Calculated properties

Crystal; Symmetry; System; Functional; Volume [Å³/atom]
VCoP2; P-3m1; -; DFT-r2SCAN; 13.0
monoclinic Ba3Mo4N8; Cm; non-spin-polarized; DFT-r2SCAN; 20.9
orthorhombic Tb3V; Pnma; -; DFT-r2SCAN; 28.3
monoclinic Sn3Se5; P21/m; -; r²SCAN+rVV10; 26.8
monoclinic Ni5B3; C2; -; DFT-r2SCAN; 8.4
monoclinic CoAu2Mo2Te5; P21/m; -; r²SCAN+rVV10; 23.0
monoclinic cobalt monosilicide; P21/c; -; DFT-r2SCAN; 10.5
monoclinic HoMnPS; P21/m; -; r²SCAN+rVV10; 22.0